{"compound": "MoCl4* → MoCl3* + Cl* on Mo(110) precovered with 8.0 Cl/nm²", "system": "slab area 1.12 × 10⁻¹⁴ cm² per cell", "method": "r²SCAN+rVV10//rev-vdW-DF2", "remark": "the same calculation in rev-vdW-DF2 missed its lab check on clean surfaces' barriers; the layer rearranges into a higher form than its reference, and a lower one may exist; an adsorbed state may be short-lived; the barrier may be far too high, as the path may not begin at the reactant's lowest pose", "activation barrier from the adsorbed reactant [eV]": 0.36}
{"compound": "CH3N(CH2)CH2C(CH3)(O)O* dissociation into CH3N(CH2)CH2* and CH3C(O)O* on Cu(111)", "method": "r²SCAN+rVV10//rev-vdW-DF2", "remark": "the same calculation in rev-vdW-DF2 missed its lab check", "activation barrier from the adsorbed reactant [eV]": 0.69}
{"compound": "the reaction C2H4* → 2 CH2* on Si-terminated TiSi(210) (axes b < c < a)", "method": "optB88-vdW//rev-vdW-DF2", "remark": "the same calculation in rev-vdW-DF2 missed its lab check", "activation barrier from the adsorbed reactant [eV]": 1.14, "energy of the transition state relative to the gas-phase reactant [eV]": 0.42}
{"compound": "CHC* dissociation to C2* + H* at the (0001) surface of ruthenium", "method": "RPBE//rev-vdW-DF2", "activation barrier from the adsorbed reactant [eV]": 1.37}
{"compound": "surface step AlH(acac)* → AlH* + acac* on the Ir(111) surface", "system": "acac: acetylacetonate", "method": "RPBE//rev-vdW-DF2", "remark": "the barrier may be far too high, as the path may not begin at the reactant's lowest pose; DFT didn't follow the whole path", "activation barrier from the adsorbed reactant [eV]": 2.77}
{"compound": "reaction cyclo[C(CH3)(O)CHCHCHCH]* → (MeCp)* + O* on Rh(211)", "method": "rev-vdW-DF2", "remark": "this method missed its lab check", "activation barrier from the adsorbed reactant [eV]": 0.44}
{"compound": "the reaction CH3CH(C)NC(CH3)NCH(CH)CH3* → CH3CH(CH)NC(CH3)N* + CH3CHC* on Co(0001)", "method": "r²SCAN+rVV10//rev-vdW-DF2", "remark": "the same calculation in rev-vdW-DF2 missed its lab check; its magnetic state may differ from rev-vdW-DF2's", "activation barrier from the adsorbed reactant [eV]": 0.26}
{"compound": "CH3NH* → CH2NH* + H* on the Si-terminated TaSi2(10-12) surface", "method": "r²SCAN+rVV10//rev-vdW-DF2", "remark": "the same calculation in rev-vdW-DF2 missed its lab check", "activation barrier from the adsorbed reactant [eV]": 1.70}
{"compound": "scission of surface-bound AlH(CH3) into surface-bound AlH and CH3 on the Al termination of θ-CuAl2(001)", "method": "r²SCAN+rVV10//rev-vdW-DF2", "remark": "the same calculation in rev-vdW-DF2 missed its lab check", "activation barrier from the adsorbed reactant [eV]": 0.46}
{"compound": "reaction Al(MeCp)I2* → Al(MeCp)I* + I* on Al/Sc-terminated Al3Sc(111)", "method": "rev-vdW-DF2", "remark": "this method missed its lab check", "activation barrier from the adsorbed reactant [eV]": 0.08, "energy of the transition state relative to the gas-phase reactant [eV]": -2.40}
{"compound": "the reaction CCN* → CN* + C* on Si-terminated PtSi(011) (axes b < a < c)", "method": "rev-vdW-DF2", "remark": "this method missed its lab check; the surface itself rearranges", "activation barrier from the adsorbed reactant [eV]": 2.14}
{"compound": "reaction Si2H6* → 2 SiH3* on Mo/Si-terminated tetragonal MoSi2(110)", "method": "optB88-vdW//rev-vdW-DF2", "remark": "the same calculation in rev-vdW-DF2 missed its lab check; an adsorbate has partly split; it probably has a faster way to split", "activation barrier from the adsorbed reactant [eV]": 0.36}
{"compound": "reaction C2H2* → 2 CH* on Si-terminated MnP-type RhSi(011) (axes b < a < c)", "method": "r²SCAN+rVV10//rev-vdW-DF2", "remark": "the same calculation in rev-vdW-DF2 missed its lab check", "activation barrier from the adsorbed reactant [eV]": 2.60, "energy of the transition state relative to the gas-phase reactant [eV]": 0.20}
{"compound": "(CH3)3CN* → CH3C(CH2)(CH3)N* + H* on the N-terminated ε-TaN(10-11) surface", "method": "r²SCAN+rVV10//rev-vdW-DF2", "remark": "the same calculation in rev-vdW-DF2 missed its lab check", "activation barrier from the adsorbed reactant [eV]": 1.16}
{"compound": "reaction CoCl* → Co* + Cl* on Si-terminated CoSi2(111) precovered with 2.7 Co per nm²", "system": "slab area 1.12 × 10⁻¹⁴ cm² per cell", "method": "optB88-vdW//rev-vdW-DF2", "remark": "the same calculation in rev-vdW-DF2 missed its lab check on clean surfaces' barriers; the program warned about an electronic state", "activation barrier from the adsorbed reactant [eV]": 0.10, "reverse activation barrier from the separately adsorbed products [eV]": 0.07, "energy of the transition state less that on the clean surface, both relative to the gas [eV]": -0.25}
{"compound": "*Mo(HI)(NH)I2 → *Mo(NH)I2 + *HI on β-Mo2N(001) (Mo/N-terminated)", "method": "RPBE//rev-vdW-DF2", "remark": "a bond is so stretched that an adsorbate may be little more than its pieces; the program warned about an electronic state; the path may not begin at the reactant's pose; only an estimate, as no saddle converged", "activation barrier from the adsorbed reactant [eV]": 0.26}
{"compound": "elementary step COOH* → CO* + OH* on Al-terminated γ-phase TiAl(110)", "method": "RPBE//rev-vdW-DF2", "activation barrier from the adsorbed reactant [eV]": 0.01}
{"compound": "CH3CHCHC* dissociation into CH2CHCHC* and H* on the Si-terminated C49-TiSi2(021) surface (a < c < b)", "method": "RPBE//rev-vdW-DF2", "activation barrier from the adsorbed reactant [eV]": 1.35}
{"compound": "the reaction CH3CCHCCH* → CH2CCHCCH* + H* on Al/Ir-terminated IrAl(110)", "method": "r²SCAN+rVV10//rev-vdW-DF2", "remark": "the same calculation in rev-vdW-DF2 missed its lab check", "activation barrier from the adsorbed reactant [eV]": 0.93}
{"compound": "surface reaction cyclo[C(CH3)(SiCl2)CHCHCHCH](ads) → cyclo[C(CH3)(SiCl)CHCHCHCH](ads) + Cl(ads) on ScSi(010) with Sc/Si termination (cell with c < a < b)", "method": "optB88-vdW//rev-vdW-DF2", "remark": "the same calculation in rev-vdW-DF2 missed its lab check", "activation barrier from the adsorbed reactant [eV]": 0.30}
{"compound": "CH3C(C)(CH3)NH2* dissociation into CH3C(C)CH3* and NH2* on Ni(111)", "method": "r²SCAN+rVV10//rev-vdW-DF2", "remark": "the same calculation in rev-vdW-DF2 missed its lab check", "activation barrier from the adsorbed reactant [eV]": 1.13}
{"compound": "cleavage of iodine from surface-bound WOI4, with WOI3 and I both staying adsorbed, on tetragonal WSi2(112) terminated by silicon", "method": "optB88-vdW//rev-vdW-DF2", "remark": "the same calculation in rev-vdW-DF2 missed its lab check; the surface itself rearranges", "activation barrier from the adsorbed reactant [eV]": 0.14, "energy of the transition state relative to the gas-phase reactant [eV]": -3.49}